DFT results

GGA-PBEsol gives orthorhombic LaO$_3$Sc (No. 62) (+2% biaxial strain in the (001) plane) a reciprocal of the direction-averaged inverse hole effective mass of 1.549 m_0, a strain energy of 7.952 meV/atom and a mean biaxial stress (tension positive) of 4.944 GPa. r2SCAN+D3(BJ) predicts that MgCd2SnO4 (Amm2) (-1% uniaxial strain along [010]) has a reciprocal of the direction-averaged inverse hole effective mass of 0.666 m_0, a strain energy of 0.380 meV/atom and a uniaxial tensile stress (negative in compression) of -0.696 GPa. DFT-LDA gives AlInN$_4$Sc$_2$ (No. 119) a reciprocal of the direction-averaged inverse hole effective mass of 0.682 m_0. GGA-PBEsol predicts that calcite-type NNaO$_3$ (remark: doubtful) has a reciprocal of the direction-averaged inverse hole effective mass of 6.740 m_0. vdW-DF-C09 predicts that Cr$_2$MgO$_4$ (No. 36) (+1% uniaxial strain along [001]) (remark: doubtful) has a reciprocal of the direction-averaged inverse hole effective mass of 6.223 m_0. AM05+U predicts that sulvanite Cu3NbS4 (P-43m) (+2% uniaxial strain along [001]) has a reciprocal of the direction-averaged inverse hole effective mass of 0.787 m_0, a strain energy of 2.124 meV/atom and a uniaxial tensile stress (negative in compression) of 1.787 GPa. GGA-PBEsol gives AgCdO$_4$P (No. 63) (-0.5% biaxial strain in the (001) plane) a reciprocal of the direction-averaged inverse hole effective mass of 1.473 m_0, a strain energy of 0.408 meV/atom and a mean biaxial stress (tension positive) of -0.810 GPa. GGA-PBE predicts that InScAlAs3 (Imm2) has a reciprocal of the direction-averaged inverse hole effective mass of 0.638 m_0. PBE+U predicts that Ba$_3$O$_9$Ti$_2$Zr (No. 38) (remark: doubtful) has a reciprocal of the direction-averaged inverse hole effective mass of 1.387 m_0. AM05 gives HfO$_6$Si$_2$ (No. 21) (remark: doubtful) a reciprocal of the direction-averaged inverse hole effective mass of 2.323 m_0. DFT-LDA predicts that K$_3$NbO$_8$ (No. 121) (remark: doubtful) has a reciprocal of the direction-averaged inverse hole effective mass of 3.950 m_0. optB86b-vdW gives GaY4N5 (R3m) (remark: doubtful) a reciprocal of the direction-averaged inverse hole effective mass of 6.022 m_0. GGA-PBEsol gives CaCH2O3Cl (C2/m) (+1% biaxial strain in the (001) plane) (remark: doubtful) a reciprocal of the direction-averaged inverse hole effective mass of 2.977 m_0. r2SCAN+rVV10 predicts that AlCl₈Ta (P2) (remark: doubtful) has a reciprocal of the direction-averaged inverse hole effective mass of 5.046 m_0. PBE+U gives AlCuLa$_4$O$_8$ (No. 12) (remark: doubtful) a reciprocal of the direction-averaged inverse hole effective mass of 1.910 m_0. GGA-PBEsol gives K5LiSe3 (P-62m) (remark: doubtful) a reciprocal of the direction-averaged inverse hole effective mass of 2.343 m_0.